Simulation summary

amorphous oxide with a metal composition of In:Ga:Zn = 2:3:1, O atom (bonded to 2 In and 1 Zn; 2.91 Å from the defect) at an O vacancy (charge 0; the missing O was bonded to 3 In; nearest metals In at 1.4 Å, In at 2.1 Å, In at 2.2 Å, Ga at 3.1 Å and Zn at 3.3 Å); LAK on r²SCAN geometries (remark: such values missed their lab check; a learned potential made the glass); ¹⁷O QCC (C_Q): 4.77 MHz
gaseous Ga2(C3H7S)6 (C3H7S has SMILES CC(C)[S-]), from the crystal with space group P-1, 1 formula unit per primitive cell, hypothetical packing copied from the Al analogue, an ordered model of a disordered crystal; rev-vdW-DF2; harmonic wavenumber of the lowest-frequency vibrational mode: 9 1/cm
aqueous cleavage of the Si-O bond of Si(CH=CH2)(CH3)2-OSiH3 (a cluster model of a silylated oxide or low-k film) by HF, 3 further explicit waters, etchant at 1 mol/L, associative path; B3LYP-D4/C-PCM (remark: this method missed its lab check); Gibbs free energy rise ΔG (25 °C, between the two barrier-defining points of ωB97M-V): 112.0 kJ mol⁻¹
vapor-phase conversion of SnHCl and BH3 into SnH2 and BH2Cl by exchange of ligands; r²SCAN-D4//ωB97X-D3(BJ) (remark: not checked against measurements); reaction enthalpy ΔHr (298 K): 37.1 kJ mol⁻¹